DFT results

Compound, Symmetry, Case, Method, Result, experimental value
LiHfRhGe, F-43m, -, vdW-DF-C09, VRH Poisson's ratio 0.302; polycrystalline longitudinal sound velocity 4.859 km s⁻¹; transverse sound velocity v_t of the polycrystalline aggregate 2.587 km s⁻¹; Debye temperature derived from elastic moduli 350.6 K, -
Tl2CdZnF6, "Fm-3m, #225", -, PBEsol, VRH Poisson's ratio 0.371; polycrystalline longitudinal sound velocity 3.731 km s⁻¹; transverse sound velocity v_t of the polycrystalline aggregate 1.689 km s⁻¹; Debye temperature derived from elastic moduli 228.4 K, -
B1 potassium hydride, -, -, WC, VRH Poisson's ratio 0.200; polycrystalline longitudinal sound velocity 4.427 km s⁻¹; transverse sound velocity v_t of the polycrystalline aggregate 2.712 km s⁻¹; Debye temperature derived from elastic moduli 317.2 K, -
cubic perovskite BaMoO3, -, -, HSE06, VRH Poisson's ratio 0.275; polycrystalline longitudinal sound velocity 6.913 km s⁻¹; transverse sound velocity v_t of the polycrystalline aggregate 3.852 km s⁻¹; Debye temperature derived from elastic moduli 544.1 K, -
Cr4CoRh, "F-43m, #216", -, PBEsol, VRH Poisson's ratio 0.310; polycrystalline longitudinal sound velocity 6.857 km s⁻¹; transverse sound velocity v_t of the polycrystalline aggregate 3.601 km s⁻¹; Debye temperature derived from elastic moduli 530.6 K, -
gallium phosphide, "Pa-3, #205", -, PBEsol, VRH Poisson's ratio 0.213; Vickers hardness H_V from an empirical formula 8.731 GPa; polycrystalline longitudinal sound velocity 5.900 km s⁻¹; transverse sound velocity v_t of the polycrystalline aggregate 3.563 km s⁻¹; Debye temperature derived from elastic moduli 444.6 K, "GaP (F-43m): Poisson's ratio 0.31 (single crystal), longitudinal speed of sound 6.32 km/s (298 K), transverse speed of sound 3.75 km/s; GaP (zincblende, F-43m): hardness 940 kgf/mm², Debye temperature 460 K (0 K)"
BaSnS3, "Pm-3m, #221", at 12 GPa, r²SCAN, VRH Poisson's ratio 0.301; polycrystalline longitudinal sound velocity 5.926 km s⁻¹; transverse sound velocity v_t of the polycrystalline aggregate 3.163 km s⁻¹; Debye temperature derived from elastic moduli 373.7 K, -
Cd3PbSe4, "Pm-3m, #221", -, PBEsol, VRH Poisson's ratio 0.309; polycrystalline longitudinal sound velocity 3.716 km s⁻¹; transverse sound velocity v_t of the polycrystalline aggregate 1.953 km s⁻¹; Debye temperature derived from elastic moduli 225.9 K, -
MnNi2Al, "P4/mmm, #123", -, r²SCAN, VRH Poisson's ratio 0.277; polycrystalline longitudinal sound velocity 6.415 km s⁻¹; transverse sound velocity v_t of the polycrystalline aggregate 3.561 km s⁻¹; Debye temperature derived from elastic moduli 515.8 K, -
La6YSe8, "Fm-3m, #225", -, PBEsol, VRH Poisson's ratio 0.276; polycrystalline longitudinal sound velocity 4.319 km s⁻¹; transverse sound velocity v_t of the polycrystalline aggregate 2.401 km s⁻¹; Debye temperature derived from elastic moduli 260.3 K, -
La3TiO, "Pm-3m, #221", -, SevenNet-0 (machine-learned potential), VRH Poisson's ratio 0.380; polycrystalline longitudinal sound velocity 3.433 km s⁻¹; transverse sound velocity v_t of the polycrystalline aggregate 1.513 km s⁻¹; Debye temperature derived from elastic moduli 169.3 K, -
vacancy-ordered double perovskite cesium tellurium bromide, -, -, HSE06, VRH Poisson's ratio 0.247; polycrystalline longitudinal sound velocity 1.831 km s⁻¹; transverse sound velocity v_t of the polycrystalline aggregate 1.062 km s⁻¹; Debye temperature derived from elastic moduli 103.2 K, -